Computed values

Formula; Space group; Case; Functional; Remark; Result
rutile-type RuO2(101)/monoclinic CaGa4O7(100); -; -; r2SCAN+rVV10; this method failed a lab check: work of separation; work of interfacial separation 1.98 J/m2
tetragonal SrWO4(001)/cubic CaO(100); -; -; r2SCAN+rVV10; -; "work of interfacial separation 0.586 J/m2; shortest nearest-neighbour distance across the interface 2.35 Å; interface dipole potential step ΔV 0.972 eV"
KC9; P-62m; partner: Mg(0001); r²SCAN; -; "adhesion work on the Mg(0001) surface (r2SCAN meta-GGA) 0.38 J/m2; r2SCAN wetting ratio with Mg(0001) 0.31"
tetragonal Pt3Ge(101)/cubic RbF(100); -; -; r2SCAN+rVV10; this method failed a lab check: work of separation; work of interfacial separation 0.504 J/m2